First-principles data

Crystal; Space group; Case; Functional; Remark; Result
(010)-oriented SnHfO₄ surface; P2₁/c, no. 14; 7.2-Å-thick slab; DFT-r2SCAN; -; "mean distance to the nearest neighbour 1.998 Å; distance between the film's outermost nuclei 6.794 Å; shortest distance between two atoms 1.959 Å"
Ga₄InPSb₄; Cm, no. 8; -; PBEsol+D3(BJ); doubtful: it includes the strain energy of another functional's geometry; formation energy -0.07 eV per atom